Calculations on Y2IrSi2 (space group C2/m) with r2SCAN yield a net spin magnetisation including spin-orbit coupling of 0.60 μB per formula unit.

Calculations on K₅Hg₃F₁₂ (space group P6̄2m, no. 189) with r2SCAN yield a net spin magnetisation including spin-orbit coupling of 0.97 μB per formula unit.

Calculations on Cs2CdU3O12 (space group R-3m) with r2SCAN yield a net spin magnetisation including spin-orbit coupling of 0.00 μB per formula unit.

With r2SCAN, we obtain for Ba₄AlSn₃ (space group Pmm2, no. 25) a net spin magnetisation including spin-orbit coupling of 0.51 μB per formula unit.

With r2SCAN, we obtain for Ag₇BiF₁₂ (space group R3̄, no. 148) a net spin magnetisation including spin-orbit coupling of 1.96 μB per formula unit.

With r2SCAN, we obtain for Sc₃SnCN (space group P3̄m1, no. 164) a net spin magnetisation including spin-orbit coupling of 0.14 μB per formula unit.

Calculations on LaU₂O₇ (space group P2₁/m, no. 11) with r2SCAN+U yield a net spin magnetisation including spin-orbit coupling of 0.92 μB per formula unit.

With r2SCAN, we obtain for Na₄Yb₂GeP₄ (space group Cc, no. 9) a net spin magnetisation including spin-orbit coupling of 0.01 μB per formula unit.

Calculations on Sr₁₂RhBi₆ (space group R3̄, no. 148) with r2SCAN+rVV10 yield a net spin magnetisation including spin-orbit coupling of 0.84 μB per formula unit.

Calculations on Ti₃Nb₃Au (space group P1̄, no. 2) with r2SCAN yield a net spin magnetisation including spin-orbit coupling of 0.67 μB per formula unit.

Calculations on Ba3PaV2O9 (space group Cm) with r2SCAN+U yield a net spin magnetisation including spin-orbit coupling of 3.00 μB per formula unit.

With r2SCAN, we obtain for Ta₃V₇Si₆ (space group P6̄2m, no. 189) a net spin magnetisation including spin-orbit coupling of 3.13 μB per formula unit.

With r2SCAN, we obtain for Rb5Np2O8(O2)2 (space group C2/m) a net spin magnetisation including spin-orbit coupling of 0.27 μB per formula unit.

With r2SCAN, we obtain for La₆CuSn₂ (space group P6̄2m, no. 189) a net spin magnetisation including spin-orbit coupling of 1.45 μB per formula unit.

With r2SCAN, we obtain for Ni₆SnTeSe (space group I4mm, no. 107) a net spin magnetisation including spin-orbit coupling of 0.61 μB per formula unit.

Calculations on Ti₂NbSb (space group P4/mmm, no. 123) with r2SCAN yield a net spin magnetisation including spin-orbit coupling of 0.20 μB per formula unit.